Compound, Symmetry, System, Theory, Remark, Defect relaxation volume for q = 0 [Å³]
α-Al2O3, "R-3c, #167", "vanadium at the aluminum position, lowest-energy structure taken separately for each charge", DD-r2SCAN, not checked against measurements, 4.5